crystal; system; theory; remark; result
H interstitial close to the Ge(001)/SiO2 interface; 0.4 Å into the amorphous SiO2 from interface 2, bonded to 1 O at charge +1, bonded to 1 O at charge -1; HISS; "one site in one model; shallow levels aren't counted; includes a wider rearrangement of the stack; its rebonding leaves an atom further out short of a bond; the H stays a proton, with its electrons on the stack's own atoms; its depth differs with its charge"; "thermodynamically stable charge state with the Fermi level at the Ge valence band maximum 1 e; thermodynamically stable charge state for EF at the Ge CBM -1 e"
(0001)-oriented β-Si3N4 with 6.0 NH2 and 6.0 NH surface species per nm²; band of the antisymmetric Si-N stretch of N bonded to Hf and two Si (one mode per cell) at the reacting site before the step N-HfCl2(NH2)* + NH3 → N-HfCl(NH2)2* + HCl (earlier: HfCl4 binds at N-H and loses Cl as HCl, then NH3 replaces the grafted group's Cl with NH2, releasing HCl), 1.5 nm² cell; rev-vdW-DF2; -; mean internuclear distance r of the bonds taking part in the stretch 1.706 angstrom
a single W adatom on Ru(0001) with Ge in a quarter of its top layer; -; DFT-PBEsol; the added element's arrangement is assumed; "nearest-neighbour distance to Ru at the saddle point for the most facile hop 2.23 angstrom; perpendicular height at the transition state for the most favourable hop, referenced to the clean surface's highest atom 1.51 angstrom; net atomic charge from Bader analysis at the saddle of the easiest hop 0.42 e; Hirshfeld spin moment (absolute value) of the diffusing adatom at the top of the lowest hopping barrier 0.00 μB"
a-InZnO (In:Zn = 1:5); "Zn atom (bonded to 4 O; 2.71 Å from the defect) at interstitial H (charge -1; as a hydroxyl; nearest metals Zn at 2.5 Å, Zn at 2.6 Å, Zn at 2.6 Å, Zn at 2.7 Å and In at 2.7 Å)"; HSE06 on r2SCAN geometries; "such values missed their lab check; a learned potential made the glass; it may ionize in a larger cell; metals trap two of the electrons, and in HSE06 such forms are almost never as stable as charge +1; includes a lasting rearrangement of the glass"; ⁶⁷Zn quadrupolar coupling constant C_Q 14.2 MHz
amorphous InGaZnO_x (In/Ga/Zn molar ratio 4/2/3); "H on metal at an O vacancy holding one H (charge -1; with two electrons trapped on metals)"; DFT-r2SCAN; "such values missed their lab check, which had only other elements; a learned potential made the glass; most sites may ionize in a larger cell; some sites include a lasting rearrangement of the glass; most sites are probably less stable than at charge +1"; "unsigned quadrupolar coupling C_Q of the ²H nucleus, average of 23 sites 0.059 MHz; min. absolute ²H QCC (C_Q, 23 sites) 0.026 MHz; ²H C_Q magnitude (max. of 23 sites) 0.088 MHz; site-to-site variation in the absolute ²H quadrupole coupling constant C_Q (1σ, 23 sites) 0.017 MHz; average absolute quadrupolar coupling constant C_Q of H-2, 3 sites bonded to 1 Ga 0.077 MHz; mean abs(C_Q) of ²H over 5 sites coordinated by 1 Ga and 1 Zn 0.064 MHz"
SiMe3Cl adsorbed on Si(100)-(2×1), with one Br on each dimer atom; coverage 0.85 per nm², intact; r2SCAN+rVV10; -; "sum of the net atomic Bader charges over the adsorbate 0.00 e; vacuum energy level shift on adsorption -0.15 eV"
Pca2₁ ZrO2 with 18.8% Ho on cation sites, compensated by vacancies on 4.69% of O sites; stress-free, one quasi-random Zr26Ho6O61 cell; r2SCAN+rVV10; "not checked against measurements; the polar phase is strongly distorted; a more distorted form of the stress-free polar phase is lower; 4f levels left out"; theoretical electronic band gap (counting any defect levels) 3.9 eV
amorphous InGaZnO_x (In/Ga/Zn molar ratio 2/1/3); O atom (bonded to 2 In, 1 Ga and 1 Zn at 1.96 to 2.25 Å), defect-free, quenched sample 3; r2SCAN with semicore states; "such values missed their lab check; a learned potential made the glass"; C_Q(¹⁷O) 1.65 MHz